First-principles data

KCsSiH6 [F-43m], (1 1 0) surface plane, 5.7 Å film; r2SCAN; specific surface energy: 0.16 J/m²
GaAg14Ge [Amm2], neutral Ag vacancy (site 3 of 7), 32-atom cell; LDA; DOS near EF (about ±0.4 eV): 0.293 states/eV per atom
Ni5Pt3Mn2 [P4/mmm]; HSE06; DOS near EF (about ±0.4 eV): 0.389 states/eV per atom; spin polarization near the Fermi level: -42.13 %; highest spin magnetic moment among all atomic sites: 3.912 μB
Sn4Ni2Pd [C2/m]; r2SCAN+rVV10; ΔHf: -0.30 eV atom⁻¹
BaSrInGaO5 [Cm]; MACE-MPA-0 (machine-learned potential); GH: 44.51 GPa; Young's modulus (Voigt–Reuss–Hill average): 115.5 GPa; highest Γ-point phonon frequency of the simulation cell: 676.9 cm⁻¹; E_mix (ref. Ba2InGaO5 and Sr2InGaO5, both Ima2): 11.53 meV per atom; Poisson's ratio from the Hill-averaged bulk and shear moduli: 0.298; aggregate compressional wave velocity VP: 5.207 km/s
Ga4Pt3MnY2 [P-4m2], neutral Ga antisite on the Pt site (5-fold site), 30-atom cell; PBEsol; DOS near EF (about ±0.4 eV): 0.545 states/eV per atom; spin polarization near the Fermi level: -9.83 %; net spin magnetic moment per cell: 7.83 μB; highest spin magnetic moment among all atomic sites: 2.938 μB
Y3PAs2 [C2/m]; r2SCAN+D3(BJ); DOS near EF (about ±0.4 eV): 0.089 states/eV per atom
ε-Ti2N [P42/mnm]; PBEsol; DOS near EF (about ±0.4 eV): 0.504 states/eV per atom